Calculations on Pd7AuIn4 (Cm) (close pair) with r2SCAN meta-GGA yield a density of states within about 0.4 eV of the Fermi level of 0.332 states/eV per atom and an interaction energy of the pair (negative for attraction) of 0.121 eV.